| Compound | Space group | Case | Theory | Remark | Result |
|---|---|---|---|---|---|
| (001)-oriented orthorhombic MoNiSi surface | Pnma, orthorhombic | 10.4-Å-thick slab | r2SCAN+SOC | - | mean density of states in a window of roughly ±0.2 eV centred on EF 0.694 states/eV per atom |
| (110)-oriented cubic ZrCoNiZn surface | F-43m, cubic | 6.3-Å-thick slab | r2SCAN+rVV10 | - | mean density of states in a window of roughly ±0.2 eV centred on EF 0.739 states/eV per atom |
| (001)-oriented orthorhombic Fe2Pd7 surface | Fmmm, orthorhombic | 11.6-Å-thick slab | GGA-PBEsol | - | mean density of states in a window of roughly ±0.2 eV centred on EF 0.810 states/eV per atom; spin polarization near EF -43.57 %; largest local spin magnetic moment μ_spin 3.404 Bohr magnetons |
| (110)-oriented tetragonal Nb5Mo4 surface | I4/mmm, tetragonal | 20.4-Å-thick slab | r²SCAN | - | mean density of states in a window of roughly ±0.2 eV centred on EF 0.768 states/eV per atom |
| Zr3NbBi | C2/m | (100) surface, 10.9 Å film | HSE06 | - | mean density of states in a window of roughly ±0.2 eV centred on EF 0.682 states/eV per atom |
| (001)-oriented monoclinic Pt4AuSn surface | P21/m, monoclinic | 13.8-Å-thick slab | HSE06 | - | mean density of states in a window of roughly ±0.2 eV centred on EF 0.514 states/eV per atom |
| AlB2-type HfB2 | P6/mmm | (10-11) surface, 19.2 Å film | r²SCAN | - | mean density of states in a window of roughly ±0.2 eV centred on EF 0.148 states/eV per atom |
| tetragonal BaAu2GaAl | I-4m2, tetragonal | - | r2SCAN+D3(BJ)-ATM+SOC | - | mean density of states in a window of roughly ±0.2 eV centred on EF 0.541 states/eV per atom |
| Ir2Si | Fm-3m | (110) surface, 11.9 Å film | r2SCAN+SOC | doubtful | mean density of states in a window of roughly ±0.2 eV centred on EF 0.770 states/eV per atom |
| Y3RhGa3Sn2 | P-62m | (10-10) surface, 12.4 Å film | GGA-PBEsol | - | mean density of states in a window of roughly ±0.2 eV centred on EF 0.517 states/eV per atom |
| MgRuO4 | - | thin film exposing the (001) face, ~8 Å thick ({101} of the parent tetragonal lattice), outermost O replaced by S | GGA-PBEsol | - | mean density of states in a window of roughly ±0.2 eV centred on EF 0.544 states/eV per atom; spin polarization near EF 26.68 %; largest local spin magnetic moment μ_spin 0.809 Bohr magnetons |
| rhombohedral Cu4GaTe5 | R3m, rhombohedral | - | optB88-vdW | - | mean density of states in a window of roughly ±0.2 eV centred on EF 0.576 states/eV per atom |